DFT results

According to SCAN, a neutral Pt-on-Li antisite in NaLiPt4 (F-43m) (24-atom cell, from the pure elements) (remark: doubtful: it includes the strain energy of another functional's geometry) has an E$_{form}$ of 3.3 eV.
According to SevenNet-l3i5 (machine-learned potential), a neutral O vacancy (site 1 of 4) in CdZn5O6 (Pmm2) (24-atom cell, from the pure elements) has an E$_{form}$ of 3.4 eV.